{"formula": "B2Si13Sn15", "sg": "P1", "case": "middle pair", "xc": "DFT-r2SCAN", "remark": "doubtful", "pairwise interaction energy ΔE_int (positive = repulsive) [eV]": 0.056}
{"formula": "Si6ON7", "sg": "P1", "case": "far pair", "xc": "r2SCAN+D3(BJ)", "remark": "doubtful: it includes the strain energy of another functional's geometry", "pairwise interaction energy ΔE_int (positive = repulsive) [eV]": -2.073}
{"formula": "Y2Sc4In2CN7", "sg": "I-42m", "case": "middle pair", "xc": "DFT-r2SCAN", "remark": "doubtful", "pairwise interaction energy ΔE_int (positive = repulsive) [eV]": -0.122}
{"formula": "Te8I", "sg": "C2", "case": "far pair", "xc": "PET-OMat-S+D3(BJ) (machine-learned potential)", "remark": "doubtful: it relaxed to a cell whose proportions differ from the given one's by over 8%", "pairwise interaction energy ΔE_int (positive = repulsive) [eV]": -0.105}
{"formula": "GeSn3PO7", "sg": "No. 1", "case": "close pair", "xc": "DFT (LDA)", "remark": "doubtful: it includes the strain energy of another functional's geometry", "pairwise interaction energy ΔE_int (positive = repulsive) [eV]": -2.215}
{"formula": "Hg9Zn9P2S16", "sg": "Cm", "case": "far pair", "xc": "r2SCAN+SOC", "remark": "doubtful: it includes the strain energy of another functional's geometry", "pairwise interaction energy ΔE_int (positive = repulsive) [eV]": 0.090}
{"formula": "Zn15P2S13", "sg": "No. 1", "case": "close pair", "xc": "MACE-MPA-0 (machine-learned potential)", "pairwise interaction energy ΔE_int (positive = repulsive) [eV]": 0.317}
{"formula": "Ga15Ge2As10Sb3", "sg": "No. 1", "case": "far pair", "xc": "PET-MAD-S 1.6+D3(BJ) (machine-learned potential)", "pairwise interaction energy ΔE_int (positive = repulsive) [eV]": 0.191}
{"formula": "In2Si25C27", "sg": "No. 160", "case": "far pair", "xc": "DFT-r2SCAN", "remark": "doubtful", "pairwise interaction energy ΔE_int (positive = repulsive) [eV]": -0.356}
{"formula": "intermetallic Li21Al2Ga12", "sg": "No. 2", "case": "close pair", "xc": "DFT-PBE", "remark": "doubtful: it includes the strain energy of another functional's geometry", "pairwise interaction energy ΔE_int (positive = repulsive) [eV]": 0.021}
{"formula": "Y4Sc2In2SN7", "sg": "No. 107", "case": "middle pair", "xc": "AM05", "remark": "doubtful: it includes the strain energy of another functional's geometry", "pairwise interaction energy ΔE_int (positive = repulsive) [eV]": 1.002}
{"formula": "AgCu7PbN3 (silver copper lead nitride)", "sg": "No. 8", "case": "close pair", "xc": "DFT (LDA)", "remark": "doubtful: it includes the strain energy of another functional's geometry", "pairwise interaction energy ΔE_int (positive = repulsive) [eV]": -1.088}
{"formula": "Si9C8As", "sg": "No. 160", "case": "far pair", "xc": "DFT-PBE", "remark": "doubtful", "pairwise interaction energy ΔE_int (positive = repulsive) [eV]": -1.067}
{"formula": "Cd2YZn5O8 (cadmium yttrium zinc oxide)", "sg": "No. 1", "case": "far pair", "xc": "DFT-PBE", "remark": "doubtful", "pairwise interaction energy ΔE_int (positive = repulsive) [eV]": 0.815}
{"formula": "Sn3Si15Ge16Sb2", "sg": "Cm", "case": "close pair", "xc": "DFT (LDA)", "remark": "doubtful: it includes the strain energy of another functional's geometry", "pairwise interaction energy ΔE_int (positive = repulsive) [eV]": -0.007}
{"formula": "AlSn7Te8 (aluminum tin telluride)", "sg": "No. 42", "case": "close pair", "xc": "DFT-PBEsol", "remark": "doubtful", "pairwise interaction energy ΔE_int (positive = repulsive) [eV]": 0.093}